With vdW-DF-cx, we obtain for MgS2C2O6F6 (R-3) a theoretical smallest direct gap of 7.319 eV.
Calculations on a slab cut parallel to the (001) plane of In2ZnSc (approximately 7 Å in thickness, {0001}-oriented in the parent hexagonal frame, mercury in place of the outermost indium) with HISS+SOC yield a density of states within about 0.2 eV of the Fermi level of 0.404 states/eV per atom.
With r²SCAN, we obtain for the (010) NbHf3CN2 surface (Imm2, no. 44) (slab thickness = 6.8 Å) a surface energy of 1.6 J/m².
Calculations on neutral V_Te (site 3 of 3) in Hf3S2SeTe3 (Cm, no. 8) (calculated in a cell of 27 atoms) with r²SCAN+D3(BJ) yield a mean outward shift of the defect site's first shell of neighbours of 0.318 Å and a largest shift of a host atom of 0.331 Å.
Calculations on Nb_Hf in Al2Pt4HfSc (P-6m2, no. 187) (site fraction 1/4) with MACE-MPA-0 (machine-learned potential) yield a substitution energy of 1.0 eV.
Calculations on the (0001) Ni3Ta surface (R-3m, no. 166) (slab thickness = 12.8 Å) with r²SCAN+rVV10 yield a work function of 5.1 eV.
Calculations on the (010) SnGe5 surface (P2_1/m, no. 11) (slab thickness 6.2 Å, H-passivated) with vdW-DF-cx (remark: doubtful: it includes the strain energy of another functional's geometry) yield a surface energy relative to the bulk and H2 molecules of 0.374 J/m².
With rev-vdW-DF2, we obtain for Se_S (site 7 of 10) in NbZr3HfS10 (P3m1, no. 156) (site fraction 1/30) a density of states within about 0.4 eV of the Fermi level of 0.222 states/eV per atom.